Calculated properties

With PW6B95-D3(BJ)//ωB97X-D3(BJ), we obtain for the post-reaction complex for the gas-phase ligand metathesis GaF3 + Si2H6 → GaHF2 + SiH3SiH2F (2S+1 = 1) (remark: not checked against measurements) a relative enthalpy at 298 K (vs. separated reactants) of -119.5 kJ/mol.

Calculations on an intermediate complex in the ligand exchange Al(C2H5)3 + BH3 → AlH(C2H5)2 + BH2CH2CH3 in the gas phase (singlet, with both the reactant and the product bonds) with ωB97M-V//ωB97X-D3(BJ) (remark: not checked against measurements) yield a relative enthalpy at 298 K (vs. separated reactants) of -145.2 kJ/mol.

Calculations on the reactant-side complex (gas-phase silylation, ScBr3 + Si2H6 → Sc(SiH3)Br2 + SiH3Br) (2S+1 = 1) with PW6B95-D3(BJ)//ωB97X-D3(BJ) (remark: not checked against measurements) yield a relative enthalpy at 298 K (vs. separated reactants) of -53.9 kJ/mol.

Calculations on an intermediate of the gas-phase ligand exchange Ir(C2H4)2Cp + AlCl3 → Ir(C2H4)2Cl + AlCpCl2 (singlet, with both the reactant and the product bonds) with r²SCAN-D4//ωB97X-D3(BJ) (remark: not checked against measurements) yield a relative enthalpy at 298 K (vs. separated reactants) of -15.4 kJ/mol.

With ωB97M-V//ωB97X-D3(BJ), we obtain for the post-reaction complex for the gas-phase ligand metathesis SiH2Cl2 + AlH3 → SiH3Cl + AlH2Cl (2S+1 = 1) (remark: not checked against measurements) a relative enthalpy at 298 K (vs. separated reactants) of -105.2 kJ/mol.

With r²SCAN-D4//ωB97X-D3(BJ), we obtain for the product complex of the gas-phase silylation MoO2(acac)2 + SiH4 → MoO2(SiH3)(acac) + Hacac (singlet; Hacac: acetylacetone (enol), acac: acetylacetonate) (remark: not checked against measurements) a relative enthalpy at 298 K (vs. separated reactants) of 59.1 kJ/mol.

With PBE0-D3(BJ)//ωB97X-D3(BJ), we obtain for the reactant complex of the gas-phase abstraction Al(CH3)3 + OH → Al(CH2)(CH3)2 + H2O (doublet) (remark: not checked against measurements) a relative enthalpy at 298 K (vs. separated reactants) of -217.1 kJ/mol.

With PBE0-D3(BJ)//ωB97X-D3(BJ), we obtain for the post-reaction complex for the gas-phase ligand metathesis MoOCl4 + AlI3 → MoOCl3I + AlClI2 (2S+1 = 1) (remark: not checked against measurements) a relative enthalpy at 298 K (vs. separated reactants) of -99.6 kJ/mol.

Calculations on the pre-reactive complex in the gas-phase insertion reaction of InF3 with SiCl2 to give In(SiCl2F)F2 (2S+1 = 1) with PBE0-D3(BJ)//ωB97X-D3(BJ) (remark: not checked against measurements) yield a relative enthalpy at 298 K (vs. separated reactants) of -156.5 kJ/mol.

With r²SCAN-D4//ωB97X-D3(BJ), we obtain for an intermediate complex in the ligand exchange NbCl5 + AlI3 → NbCl4I + AlClI2 in the gas phase (singlet, with both the reactant and the product bonds) (remark: not checked against measurements) a relative enthalpy at 298 K (vs. separated reactants) of -73.4 kJ/mol.

With r²SCAN-D4//ωB97X-D3(BJ), we obtain for an intermediate complex in the ligand exchange ZrF4 + AlH3 → ZrHF3 + AlH2F in the gas phase (singlet, with both the reactant and the product bonds) (remark: not checked against measurements) a relative enthalpy at 298 K (vs. separated reactants) of -115.4 kJ/mol.

Calculations on an intermediate complex in the ligand exchange AlCl3 + Al(CH3)3 → Al(CH3)Cl2 + Al(CH3)2Cl in the gas phase (singlet, with both the reactant and the product bonds) with ωB97M-V//ωB97X-D3(BJ) (remark: not checked against measurements) yield a relative enthalpy at 298 K (vs. separated reactants) of -124.2 kJ/mol.

With r²SCAN-D4//ωB97X-D3(BJ), we obtain for the reactant complex of the gas-phase ligand exchange SiH(N(CH3)2)3 + Al(CH3)3 → Si(CH3)(N(CH3)2)3 + AlH(CH3)2 (singlet) (remark: not checked against measurements) a relative enthalpy at 298 K (vs. separated reactants) of -79.6 kJ/mol.

With ωB97M-V//ωB97X-D3(BJ), we obtain for an intermediate local minimum on the potential energy surface for the gas-phase addition VOCl3 + BH3 → VH(BH2O)Cl3 (singlet, with both the reactant and the product bonds) (remark: not checked against measurements) a relative enthalpy at 298 K (vs. separated reactants) of -22.3 kJ/mol.

Calculations on the entrance-channel complex of the gas-phase RhCl3 + HI → RhHCl3I oxidative addition (2S+1 = 1) with ωB97M-V//ωB97X-D3(BJ) (remark: not checked against measurements; a ground state's spin is unsure) yield a relative enthalpy at 298 K (vs. separated reactants) of -53.5 kJ/mol.

With ωB97M-V//ωB97X-D3(BJ), we obtain for an intermediate in the oxidative addition reaction Ru(CH2CHCH2)2 + SiH2Cl2 → RuH(CH2CHCH2)2(SiHCl2) in the gas phase (singlet, with both the reactant and the product bonds) (remark: not checked against measurements) a relative enthalpy at 298 K (vs. separated reactants) of -164.5 kJ/mol.